First-principles data

1. NiHfB2O6 (0001) [R-3, #148]: r2SCAN meta-GGA surface energy γ 1.02 J m-2
2. SbSiAs4Te3 (01-13) [P-3, #147]: r2SCAN meta-GGA surface energy γ 0.26 J m-2
3. InPb5Cs6Br18 (11-1) [P1, #1]: r²SCAN+rVV10 surface energy γ 0.24 J m-2
4. Ba3H5I (010) [Cmcm, #63]: r2SCAN meta-GGA surface energy γ 0.30 J m-2